Computed values

formula & space group & system & theory & result \\
\hline
cubic CaF$_{2}$ (calcium fluoride) & Fm-3m & Ni-for-Ca substitution, 1 in 8 & B3LYP & calculated gap between the highest occupied and lowest unoccupied levels 3.927 eV; total spin magnetic moment of the cell 2 μ_B; largest local magnetic moment (spin contribution) 1.836 μ_B \\
trigonal LiSrCrF$_{6}$ & P312 & neutral Sr interstitial, 27-atom cell & HSE06 & calculated gap between the highest occupied and lowest unoccupied levels 3.111 eV; total spin magnetic moment of the cell 11 μ_B; largest local magnetic moment (spin contribution) 3.731 μ_B \\
triclinic In$_{2}$CrMnO$_{6}$ & P1 & - & PBEsol & calculated gap between the highest occupied and lowest unoccupied levels 0.053 eV \\
monoclinic Cu$_{2}$HfSe$_{3}$ & P2$_{1}$/m & neutral Cu antisite on the Hf site, 24-atom cell & rVV10 & calculated gap between the highest occupied and lowest unoccupied levels 0.000 eV \\
tetragonal HgZnSe$_{2}$ & P-4m2 & - & rev-vdW-DF2 & calculated gap between the highest occupied and lowest unoccupied levels 0.000 eV \\
monoclinic Pb$_{2}$SeTe & C2/m & Sb-for-Pb substitution (site 2 of 2), 1 in 18 & r²SCAN & calculated gap between the highest occupied and lowest unoccupied levels 0.000 eV \\
GeO & - & As substituting for O in a sheet, 25% As & LDA & calculated gap between the highest occupied and lowest unoccupied levels 0.000 eV \\
monoclinic InAl$_{5}$Sb$_{6}$ & Pm & Pb-for-Al substitution (site 3 of 5), 1 in 10 & HSE06 & calculated gap between the highest occupied and lowest unoccupied levels 0.000 eV \\
metacinnabar (mercuric sulfide) & - & Pb-for-Hg substitution, 3.7% Pb & SCAN+rVV10 & calculated gap between the highest occupied and lowest unoccupied levels 0.000 eV \\
trigonal Sn$_{2}$GeSeTe$_{2}$ & P3m1 & neutral Sn antisite on the Te site (site 3 of 4), 48-atom cell & optB86b-vdW & calculated gap between the highest occupied and lowest unoccupied levels 0.000 eV \\
Sr2CuF6 & Cmce & - & HSE06 & calculated gap between the highest occupied and lowest unoccupied levels 5.527 eV; largest local magnetic moment (spin contribution) 0.822 μ_B \\
trigonal Ga$_{3}$NPAs & P3m1 & neutral H interstitial defect, 48-atom cell & PBE0 & calculated gap between the highest occupied and lowest unoccupied levels 0.000 eV \\